First-principles data

carbon interstitial (C_i) in the vicinity of the SiO2–4H-SiC(1-100) interface, 1.1 Å into the amorphous SiO2 from interface 1, bonded to 1 C + 1 O at charge +2, bonded to 1 O + 2 Si at charge -2 by r2SCAN meta-GGA (remark: one site in one model; includes a wider rearrangement of the stack; the same calculation in HSE06 missed its lab check) => spacing of the (q/q−1) and (q+1/q) charge transition levels, U_eff = ε(q/q−1) − ε(q+1/q), at q = 0 0.97 eV
interstitial H near the interface of amorphous Al2O3 on amorphous In3GaZn2O8, 3.2 Å into the amorphous Al2O3 from interface 1, bonded to 1 O at charge +1, bonded to 3 Al at charge -1 by HISS (remark: one site in one model; the same calculation in HSE06 missed its lab check) => spacing of the (q/q−1) and (q+1/q) charge transition levels, U_eff = ε(q/q−1) − ε(q+1/q), at q = 0 -3.18 eV
peroxide defect (q = +2) formed by hole self-trapping in amorphous Ga-Zn oxide with Ga:Zn = 5:1, on atoms within a few Å of an O site at the top of the valence band, originally bonded to Ga at 1.75 Å, Ga at 1.79 Å by HSE06 (relaxed in HSE06) (remark: a learned potential made the glass; not checked against measurements, and a related check on crystals missed; one site in one model) => effective U parameter (correlation energy) -0.34 eV
molecular O2 at an interstitial site in a-In-Ga-O (In:Ga atomic ratio 3:1), next to a void, where at charge 0 it settles as molecular O2 in the triplet state, one O lacking metal bonds and the other forming a 2.49 Å bond to In by HISS (remark: a learned potential made the glass; not checked against measurements, and a related check on crystals missed; one site in one model) => effective U parameter (correlation energy) 0.45 eV
a Ga dangling bond (backed by three N) near the interface of SiO2 on the polar faces of GaN, 0.7 Å into the GaN from interface 1, the Ga face, (0001), of GaN against SiO2 by HISS (remark: one site in one model; the same calculation in HSE06 failed its lab check on Si and SiC) => spacing of the (q/q−1) and (q+1/q) charge transition levels, U_eff = ε(q/q−1) − ε(q+1/q), at q = 0 0.93 eV
substitutional nitrogen impurity (N_O) in amorphous InGaZnO4 prepared by melt quenching at 270 K/ps, O site with Ga–O = 1.82 Å and In–O = 2.14, 2.32 Å before defect formation by HSE06 (relaxed in HSE06) (remark: a learned potential made the glass; not checked against measurements, and a related check on crystals missed; one site in one model) => effective U parameter (correlation energy) -0.74 eV
amorphous indium gallium zinc oxide (In:Ga:Zn = 2:3:1 in atomic ratio) with interstitial oxygen, site that at defect charge 0 hosts a peroxo group, with two O–Ga bonds of 1.93 and 1.96 Å from one O and two of 2.00 and 2.07 Å from the other by DD-PBE0 (remark: a learned potential made the glass; not checked against measurements, and a related check on crystals missed; a single hole may be bound too weakly; one site in one model; includes a lasting rearrangement of the glass) => effective U parameter (correlation energy) -1.11 eV
O interstitial in amorphous Ga-Zn-O (Ga:Zn = 2:1), at a site where it rests at charge 0 as a peroxide ion, with O bonded to Ga at 1.92 Å, Zn at 1.96 Å, and O bonded to Ga at 1.87 Å by HSE06 hybrid DFT (remark: a learned potential made the glass; not checked against measurements, and a related check on crystals missed; a single hole may be bound too weakly; one site in one model; a lower form of another sort isn't counted) => effective U parameter (correlation energy) -0.50 eV
V_Si near the fully strained Si0.5Ge0.5/Si(001) heterointerface, 3.4 Å into Si from interface 1, 4-fold Si-coordinated site by HISS (remark: one site in one model; the defect moves or rebonds away from this site; the same calculation in HSE06 missed its lab check) => spacing of the (q/q−1) and (q+1/q) charge transition levels, U_eff = ε(q/q−1) − ε(q+1/q), at q = 0 0.41 eV, spacing of the (q/q−1) and (q+1/q) charge transition levels, U_eff = ε(q/q−1) − ε(q+1/q), at q = -1 0.26 eV
self-trapped holes (a peroxide at charge +2) in amorphous In-Ga-Zn oxide (In:Ga:Zn = 1:1:2), on atoms within a few Å of an O site at the top of the valence band, originally bonded to Ga at 1.82 Å, Zn at 1.90 Å, Zn at 2.03 Å, Zn at 2.22 Å by r2SCAN meta-GGA (remark: a learned potential made the glass; not checked against measurements, and a related check on crystals missed; a single hole may be bound too weakly; one site in one model; includes a lasting rearrangement of the glass; the holes would rather be in the valence band) => effective U parameter (correlation energy) 0.11 eV
interstitial H near the interface of monoclinic HfO2(001) on amorphous SiO2, 3.4 Å into the amorphous SiO2 from interface 2, bonded to 1 O at charge +1, bonded to 1 Si at charge -1 by HISS (remark: one site in one model; its depth differs with its charge; the same calculation in HSE06 missed its lab check) => spacing of the (q/q−1) and (q+1/q) charge transition levels, U_eff = ε(q/q−1) − ε(q+1/q), at q = 0 -2.86 eV
peroxide defect (q = +2) formed by hole self-trapping in amorphous In-Zn oxide with In:Zn = 1:3, on atoms within a few Å of an O site at the top of the valence band, originally bonded to Zn at 1.96 Å, Zn at 2.03 Å, In at 2.17 Å, In at 2.18 Å by HISS (remark: a learned potential made the glass; not checked against measurements, and a related check on crystals missed; a single hole may be bound too weakly; one site in one model; a lower form of another sort isn't counted) => effective U parameter (correlation energy) -0.75 eV
N on O's site in amorphous In-Ga-Zn oxide (In:Ga:Zn = 1:1:4), at an O site originally bonded to Zn at 1.91 Å, Zn at 1.95 Å, Zn at 1.96 Å, In at 2.18 Å by HSE06 (relaxed in HSE06) (remark: a learned potential made the glass; not checked against measurements, and a related check on crystals missed; one site in one model) => effective U parameter (correlation energy) 0.53 eV
O interstitial in amorphous Ga-Zn-O (Ga:Zn = 1:1), at a site where it rests at charge 0 as a peroxide ion, with O bonded to Zn at 1.99 Å, Ga at 2.01 Å, and O bonded to Ga at 1.89 Å by HISS (remark: a learned potential made the glass; not checked against measurements, and a related check on crystals missed; a single hole may be bound too weakly; one site in one model; includes a lasting rearrangement of the glass) => effective U parameter (correlation energy) -0.53 eV
gallium on the hafnium site near the interface of a-HfO2 on a-InGaZn4O7, distance to interface 1 = 3.8 Å, in a-HfO2, O coordination number 7 by TASK (remark: one site in one model; includes a wider rearrangement of the stack; not converged with the cell's size; its depth differs with its charge; the same calculation in HSE06 missed its lab check) => spacing of the (q/q−1) and (q+1/q) charge transition levels, U_eff = ε(q/q−1) − ε(q+1/q), at q = 0 -0.78 eV
Ga vacancy near the interface of Al2O3 on GaN(0001), 6.1 Å into the GaN from interface 1 (Ga-face (0001) GaN against Al2O3), site bonded to 4 N by TASK (remark: one site in one model; the same calculation in HSE06 missed its lab check) => spacing of the (q/q−1) and (q+1/q) charge transition levels, U_eff = ε(q/q−1) − ε(q+1/q), at q = -1 0.39 eV
N_O in amorphous In-Ga-Zn-O (In:Ga:Zn = 3:1:1), in place of an O atom that had three In nearest neighbors at 2.06, 2.06 and 2.17 Å by r2SCAN meta-GGA (remark: a learned potential made the glass; not checked against measurements, and a related check on crystals missed; a single hole may be bound too weakly; one site in one model) => effective U parameter (correlation energy) 0.28 eV
interstitial oxygen in amorphous In2O3, site that at defect charge 0 hosts a peroxo group, with two O–In bonds of 2.12 and 2.20 Å from one O and two of 2.17 and 2.21 Å from the other by r2SCAN meta-GGA (remark: a learned potential made the glass; not checked against measurements, and a related check on crystals missed; a single hole may be bound too weakly; one site in one model) => effective U parameter (correlation energy) -0.33 eV
H_i near the Si3N4/Al0.25Ga0.75N interface, both polar faces of Al0.25Ga0.75N, 5.4 Å deep in a-Si3N4 from interface 2 with the (000-1) N face of Al0.25Ga0.75N, coordination 1 N (q = +1), 1 Si (q = -1) by HSE06 hybrid DFT (remark: one site in one model; includes a wider rearrangement of the stack; not converged with the cell's size; this method missed its lab check) => spacing of the (q/q−1) and (q+1/q) charge transition levels, U_eff = ε(q/q−1) − ε(q+1/q), at q = 0 -2.36 eV
interstitial-type H defect near the interface of an orthorhombic Hf0.5Zr0.5O2(100) layer on non-crystalline SiO2, on the a-SiO2 side, 2.7 Å from interface 2, bonds: 1 O at charge +1, 1 Si and 1 Zr at charge -1 by HISS (remark: one site in one model; its depth differs with its charge; the same calculation in HSE06 missed its lab check) => spacing of the (q/q−1) and (q+1/q) charge transition levels, U_eff = ε(q/q−1) − ε(q+1/q), at q = 0 -4.37 eV
N on O's site in amorphous In-Ga-Zn oxide (In:Ga:Zn = 2:1:3), at an O site originally bonded to In at 2.19 Å, In at 2.22 Å, In at 2.23 Å, In at 2.25 Å by r2SCAN meta-GGA (remark: a learned potential made the glass; not checked against measurements, and a related check on crystals missed; a single hole may be bound too weakly; one site in one model; includes a lasting rearrangement of the glass) => effective U parameter (correlation energy) 0.33 eV
interstitial H near the interface of SiO2 on Si0.75Ge0.25(001) strained to Si, 1.9 Å deep in the amorphous SiO2 measured from interface #2, number of bonds: 1 to O for charge +1 e, 1 to Si for charge -1 e by HISS (remark: one site in one model; a lower state of another sort isn't counted; the H stays a proton, with its electrons on the stack's own atoms; its depth differs with its charge; the same calculation in HSE06 missed its lab check) => spacing of the (q/q−1) and (q+1/q) charge transition levels, U_eff = ε(q/q−1) − ε(q+1/q), at q = 0 -0.23 eV
V_Ge near the interface of Si0.75Ge0.25 grown pseudomorphically on Si(001), depth 0.7 Å in Si0.75Ge0.25 from interface 1, 4 Si nearest neighbours by HISS (remark: one site in one model; a nearby site is lower; a lower state of another sort isn't counted; the same calculation in HSE06 missed its lab check) => spacing of the (q/q−1) and (q+1/q) charge transition levels, U_eff = ε(q/q−1) − ε(q+1/q), at q = +1 0.13 eV
N on O's site in amorphous In-Zn oxide (In:Zn = 1:5), at an O site originally bonded to Zn at 1.96 Å, Zn at 1.98 Å, Zn at 2.00 Å, In at 2.23 Å by HSE06 hybrid DFT (remark: a learned potential made the glass; not checked against measurements, and a related check on crystals missed; a single hole may be bound too weakly; one site in one model) => effective U parameter (correlation energy) 0.35 eV